HSE06 run on AuK2Cs3As2 in R-3m finished: formation energy = -0.45 eV/atom
HSE06 run on TiNb2 in Cmcm finished: theoretical band gap = 0.00 eV
PBEsol run on Ga3In5P4As4 in Cm, (010)-plane biaxial strain: +1.5% finished: theoretical band gap = 0.00 eV
PBEsol run on In4NP2Sb in P3m1, P3m1 chemical order, 30% hetero-pairs finished: density of states within about 0.4 eV of the Fermi level = 0.135 states/eV per atom, energy relative to the P3m1 order with 40% unlike pairs = 1.222 meV/atom
TASK run on Mn2CoSn3 in Cmmm finished: density of states within about 0.2 eV of the Fermi level = 0.491 states/eV per atom, spin polarisation near the Fermi level = -10.45 %, largest spin moment on one atom = 3.482 μB
HSE06 run on TaLaN2O in Fmmm, -3% axial strain in the [100] direction finished: theoretical band gap = 1.62 eV; vs measured: unstrained TaLaN2O (phase not stated): optical gap 2.0 eV (powder, diffuse reflectance onset)
HSE06 run on NbTl2CsS4 in I-42m finished: formation energy = -0.93 eV/atom
HSE06 run on Ta5WCo4 in P4/mmm finished: density of states within about 0.2 eV of the Fermi level = 0.728 states/eV per atom
PET-OMat-S (machine-learned potential) run on AgIn2Sb in P4/mmm (remark: doubtful: it relaxed to a cell whose proportions differ from the given one's by over 8%) finished: elastic constant C44 = 2.85 GPa, Poisson's ratio (Hill average) = 0.460, longitudinal speed of sound in a polycrystal = 2.717 km/s, transverse speed of sound in a polycrystal = 0.740 km/s, elastic Debye temperature = 86.04 K
PET-MAD-S 1.6 (machine-learned potential) run on Ru2TiTa in Pmma finished: volume = 15.4 Å³/atom
r2SCAN run on Pt2MgSi2 in Cmcm finished: formation energy = -0.72 eV/atom
rev-vdW-DF2 run on Pt3V2S5Se5 in P3m1 finished: density of states within about 0.4 eV of the Fermi level = 0.436 states/eV per atom, spin polarisation near the Fermi level = 62.04 %, largest spin moment on one atom = 1.283 μB
HSE06+D3(BJ) run on 1T-titanium disulphide, -2% axial strain in the [0001] direction finished: theoretical smallest direct gap = 1.123 eV
PET-OMat-S (machine-learned potential) run on MgScAl6 in P4/mmm finished: bulk modulus = 85 GPa
HSE06 run on AgLaSeSO8 in P3m1, (0001)-plane biaxial strain: -1.2% finished: strain normal to the (0001) plane = 1.147 %
PBEsol run on Cd2Zn4S5Te in P3, -1.5% biaxial strain in the (0001) plane finished: hole mass (harmonic mean over directions) = 0.348 m_e, energy relative to the unstrained cell = 4.479 meV/atom, mean in-plane stress, positive in tension = -1.926 GPa